{"compound": "the reaction Rh(C2H4)2(Cp)* + H* → Rh(C2H4)2* + CpH* on Al/Rh-terminated RhAl(110)", "method": "optB88-vdW//rev-vdW-DF2", "remark": "the same calculation in rev-vdW-DF2 missed its lab check; the path may rise further; only an estimate, as no saddle converged", "reaction barrier referenced to the separately adsorbed reactants [eV]": 1.10}
{"compound": "reaction Ir(MeCp)(cod)* + O* → Ir(cyclo[C(CH2)CHCHCHCH])(cod)* + OH* on Ir(211)", "system": "cod: 1,5-cyclooctadiene", "method": "rev-vdW-DF2", "remark": "this method missed its lab check", "reaction barrier referenced to the separately adsorbed reactants [eV]": 1.48}